Calculated properties

Formula & System & Theory & Remark & Result \\
\hline
the reaction Al(CH3CH(CH2)CH3)(iPr-amd)* → Al(CH3CH(CH2)CH3)* + iPr-amd* on Al/Cu-terminated η2-CuAl(001) (axes b < c < a) & iPr-amd: N,N'-diisopropylacetamidinate & RPBE//rev-vdW-DF2 & - & activation barrier from the adsorbed reactant 0.60 eV \\
the reaction Ru(CH2CHCH2)2(cod)* → Ru(CH2CHCH2)(CH2CCH2)(cod)* + H* on Ru(0001) precovered with 1.9 CH2CHCH2 per nm² & 1.59 nm² cell, cod: 1,5-cyclooctadiene & rev-vdW-DF2 & this method missed its lab check on clean surfaces' barriers & activation barrier from the adsorbed reactant 0.74 eV \\
the reaction WO2Cl2* → WO2Cl* + Cl* on Si-terminated tetragonal WSi2(112) precovered with 8.0 Cl per nm² & 1.24 nm² cell & optB88-vdW//rev-vdW-DF2 & the same calculation in rev-vdW-DF2 missed its lab check on clean surfaces' barriers; the surface itself rearranges; the layer rearranges into a higher form than its reference, and a lower one may exist; an adsorbed state may be short-lived; the layer has a lower arrangement that the search missed; the saddle has no imaginary mode on a rigid slab; may include a further rebuilding of the surface & activation barrier from the adsorbed reactant 0.13 eV \\
the reaction Si2Cl6* → SiCl2SiCl3* + Cl* on Si-terminated tetragonal MoSi2(112) precovered with 4.8 Br per nm² & 1.24 nm² cell & optB88-vdW//rev-vdW-DF2 & the same calculation in rev-vdW-DF2 missed its lab check on clean surfaces' barriers; the surface itself rearranges; the layer rearranges into a higher form than its reference, and a lower one may exist; the saddle is mainly another motion than the bond's breaking & activation barrier from the adsorbed reactant 1.59 eV; energy of the transition state relative to the gas-phase reactant 1.04 eV \\
the reaction Al(CH3)2Cl* → Al(CH3)2* + Cl* on Al/Ir-terminated IrAl(110) precovered with 3.9 Al per nm² & 1.02 nm² cell & rev-vdW-DF2 & this method missed its lab check on clean surfaces' barriers; it may split as it lands & activation barrier from the adsorbed reactant 0.37 eV \\
reaction Ni(CH2CHCH2)(Cp)* → Ni(cyclo[CCHCHCHCH])(CH2CHCH2)* + H* on Ni/Si-terminated NiSi(111) precovered with 1.9 (Cp) per nm² & surface cell area 1.54 nm² & r2SCAN+rVV10//rev-vdW-DF2 & the same calculation in rev-vdW-DF2 missed its lab check on clean surfaces' barriers & activation barrier from the adsorbed reactant 1.31 eV; energy of the transition state relative to the gas-phase reactant -0.87 eV \\
dissociation of adsorbed AlBrI into AlBr* and I* on Al-terminated ZrAl3(110) (D0₂₃ structure) & - & RPBE//rev-vdW-DF2 & - & activation barrier from the adsorbed reactant 0.13 eV \\
decomposition of adsorbed Ni(CH2CHCH2)2 to adsorbed Ni(CH2CHCH2) and CH2CHCH2 over Al/Ni-terminated NiAl(110) with 22.4 preadsorbed nickel atoms per square nanometer & surface cell area 0.94 nm² & rev-vdW-DF2 & this method missed its lab check on clean surfaces' barriers; the surface itself rearranges; the layer rearranges into a higher form than its reference, and a lower one may exist; an adsorbed state may be short-lived; the barrier may be too high, as the path starts above the reactants' lowest state; the saddle has no imaginary mode on a rigid slab; the saddle is mainly another motion than the bond's breaking & activation barrier from the adsorbed reactant 0.41 eV \\
IrF6* → IrF5* + F* on Ir(211) precovered with 5.5 H/nm² & surface cell area 1.09 nm² & RPBE//rev-vdW-DF2 & - & activation barrier from the adsorbed reactant 0.40 eV; energy of the transition state relative to the gas-phase reactant -0.46 eV \\
the reaction HCOOH* → CHOH* + O* on Mo(321) precovered with 5.4 I per nm² & 1.11 nm² cell & optB88-vdW//rev-vdW-DF2 & the same calculation in rev-vdW-DF2 missed its lab check on clean surfaces' barriers; the layer rearranges into a higher form than its reference, and a lower one may exist & activation barrier from the adsorbed reactant 0.17 eV; reverse activation barrier from the separately adsorbed products 1.14 eV; energy of the transition state less that on the clean surface, both relative to the gas 1.04 eV \\
MoOBr* → MoBr* + O* on the Si-terminated Mo5Si3(110) surface & - & RPBE//rev-vdW-DF2 & the saddle has no imaginary mode on a rigid slab & activation barrier from the adsorbed reactant 0.06 eV \\
the reaction CH3* → CH2* + H* on Si-terminated TaSi2(10-12) precovered with 7.9 CH3 per nm² & 1.53 nm² cell & optB88-vdW//rev-vdW-DF2 & the same calculation in rev-vdW-DF2 missed its lab check on clean surfaces' barriers; the surface itself rearranges; the layer rearranges into a higher form than its reference, and a lower one may exist; the layer has a lower arrangement that the search missed & activation barrier from the adsorbed reactant 0.59 eV \\